{"formula": "La5InSe4", "sg": "I4/m", "xc": "r2SCAN+rVV10", "bulk modulus [GPa]": 66}
{"formula": "hexagonal SnHf₃N₂(101̄0) slab", "sg": "No. 194", "xc": "r2SCAN", "work function [eV]": 3.00}